Compound & Space group & Functional & Formation energy per atom [eV atom⁻¹] & observed \\
\hline
Mg2BN2Cl & P-6m2, No. 187 & HSE06 & -1.24 & - \\
ordered Nb3In0.5Al0.5 & Pm-3, No. 200 & r2SCAN & -0.14 & - \\
TaCl3 & P-62m & r²SCAN+rVV10 & -1.41 & TaCl3 (phase not stated): formation enthalpy -130.5 kcal/mol, or -1.415 eV/atom (298 K) \\
PbBi2MgTi2O9 & P1 & HSEsol & -2.25 & - \\
Zr2Bi2O7 & P212121, No. 19 & r2SCAN & -2.60 & - \\
Bi2Sn2Sr & R-3m, No. 166 & r2SCAN & -0.36 & - \\
Ni5O6 & C2/m, No. 12 & r²SCAN+U & -1.07 & - \\
MoCu3Sm4O12 & P21/m, No. 11 & r²SCAN+U & -2.59 & - \\
W2Bi2O9 & Pbcn, No. 60 & r2SCAN & -1.99 & - \\
UAgS3 & R-3, No. 148 & r2SCAN & -1.13 & - \\
tetragonal SnP & - & r2SCAN & -0.01 & - \\
TaDyN2S & P3m1, No. 156 & r2SCAN & -1.66 & - \\
CuCs3SiTe4 & P21/c, No. 14 & r2SCAN & -0.75 & - \\
InGaF6 & R-3 & r2SCAN & -2.86 & - \\
YLuO2S & P3m1, No. 156 & r2SCAN & -3.48 & - \\
KBa2SnSbH2(CN2) & P3m1, No. 156 & r²SCAN+rVV10 & -0.65 & - \\